Ni2In3 (P-3m1), Sc substituting for Ni, 8.33% Sc by r²SCAN → unit-cell parameter a 4.433 Å, lattice parameter c 5.362 Å, ⟨dNN⟩ (dopant site, 11-fold coordination) 2.860 Å, relative change in volume per atom 3.722 %